DFT results

Task: estimate the LDA result for zinc-blende GaSb (110) (slab thickness = 17.3 Å) (remark: doubtful: it includes the strain energy of another functional's geometry).
Answer: surface energy σ 0.67 J m-2

Task: estimate the PBEsol result for ordered Sc₀.₅Al₀.₅BN₂ (space group Pm, monoclinic).
Answer: Voigt–Reuss–Hill shear modulus 101.6 GPa, Hill Young's modulus EH 264.0 GPa and maximum zone-centre vibrational frequency of the computational cell 1019 cm^-1

Task: estimate the r2SCAN result for W (110) (space group Im3̄m, cubic) (slab thickness = 13.4 Å).
Answer: density of states within about 0.2 eV of the Fermi energy 0.546 states/eV per atom

Q: What does LDA give for an antimony dopant on a tellurium site in ordered Hg₀.₇₅Zn₀.₂₅Te (space group P4̄3m, cubic) (site fraction 1/16) (remark: doubtful: it includes the strain energy of another functional's geometry)?
A: The substitution energy is 0.90 eV.

Q: What does PBEsol give for ordered NbAs₀.₂₅P₀.₇₅ (space group C2, monoclinic)?
A: The formation energy per atom is -1.01 eV/atom.

Q: What does r2SCAN give for ordered PdGe₀.₅Si₀.₅ (010) (space group Pmn2₁, orthorhombic) (slab thickness = 11.6 Å) (remark: doubtful: it includes the strain energy of another functional's geometry)?
A: The surface energy σ is 1.38 J m-2.

Task: estimate the PBEsol result for Sb substituting for Ge (site 1 of 2) in Si8C5Ge3 (space group P-4) (1 in 6).
Answer: substitution energy 1.33 eV

Task: estimate the PBEsol result for MnInV₂O₈ (space group C2/m, monoclinic).
Answer: magnetization M 0.33 μ_B/atom

Task: estimate the WC result for a neutral vanadium-on-tantalum antisite in TaVC (space group P3m1, trigonal) (supercell size: 27 atoms, reference: pure elements) (remark: doubtful: it includes the strain energy of another functional's geometry).
Answer: defect formation enthalpy ΔHf 0.32 eV

Q: What does LDA give for a neutral Zn vacancy (site 5 of 6) in Zn3S2Se (space group Cm) (36-atom cell) (remark: doubtful: the moment doesn't fit the electron count, so bands are partly filled on this k-mesh)?
A: The total magnetization of the cell is 0.685 μB and the largest local magnetic moment (spin contribution) is 0.103 μB.

Q: What does PBE+D3(BJ) give for a two-dimensional structure of ordered WSe₁.₅Te₀.₅ (space group C2/m, monoclinic) (number of layers: 2)?
A: The cleavage energy Ecl is 0.63 J m-2.

Q: What does r2SCAN+D3(BJ)-ATM give for a neutral platinum vacancy (site 1 of 3) in SnPt₃S₂Se₆ (space group P3m1, trigonal) (calculated in a cell of 36 atoms) (remark: doubtful)?
A: The density of states within about 0.4 eV of the Fermi energy is 0.301 states/eV per atom.

Q: What does r2SCAN give for a neutral tellurium vacancy (site 7 of 7) in GeBi₃SbTe₇ (space group P3m1, trigonal) (supercell size: 36 atoms, reference: pure elements) (remark: doubtful: it includes the strain energy of another functional's geometry)?
A: The defect formation enthalpy ΔHf is 1.82 eV.

Task: estimate the revPBE result for cubic BAs (110) (slab thickness = 5.1 Å) (remark: doubtful: it includes the strain energy of another functional's geometry).
Answer: surface energy σ 1.34 J m-2

Q: What does PBEsol give for the (110) surface of rock-salt ZrN (space group Fm-3m) (6.5 Å film)?
A: The density of states within about 0.2 eV of the Fermi energy is 0.465 states/eV per atom.

Q: What does r2SCAN give for a neutral nitrogen vacancy in Hf₃CN₂ (space group P3̄m1, trigonal) (calculated in a cell of 24 atoms)?
A: The density of states within about 0.4 eV of the Fermi energy is 0.264 states/eV per atom.